the gas-phase ion-pair formation e⁻ + Mn(OH)(CO)3 → Mn(OH)(CO)2⁻ + CO⁺ + e⁻ by ωB97M-V//ωB97X-D3(BJ) (remark: not checked against measurements; the double hybrid and the other functionals disagree; a ground state's spin is unsure; spin-contaminated) → thermochemical threshold E_th(0 K) 13.91 eV
dissociative ionization of gaseous ZnClI into ZnI + Cl⁺ + 2 e⁻ by electron impact by B2GP-PLYP-D3(BJ)//ωB97X-D3(BJ) (remark: not checked against measurements) → thermochemical threshold E_th(0 K) 17.13 eV
dissociative ionization of gaseous SnCl2 into SnCl + Cl⁺ + 2 e⁻ by electron impact by B2GP-PLYP-D3(BJ)//ωB97X-D3(BJ) (remark: not checked against measurements) → thermochemical threshold E_th(0 K) 16.79 eV
gas-phase ion-pair formation e⁻ + Si(iPr)4 → Si(iPr)3⁺ + iPr⁻ + e⁻ by ωB97M-V//ωB97X-D3(BJ) (remark: not checked against measurements) → thermochemical threshold E_th(0 K) 9.59 eV